Computed values

Q: What does r²SCAN give for InGaAl2N3Sb (No. 6)?
A: The density of electronic states g(E) within roughly 0.2 eV on either side of the Fermi level is 0.173 states/eV per atom.

Task: estimate the r²SCAN result for WC-type MoP (+1.5% isotropic strain within the (11-20) plane).
Answer: density of electronic states g(E) within roughly 0.2 eV on either side of the Fermi level 0.379 states/eV per atom, average v<sub>F</sub> 6.313 10⁵ m/s, strain energy per atom 9.540 meV per atom and direction-averaged in-plane stress σ<sub>ip</sub> (positive for tension) 7.003 GPa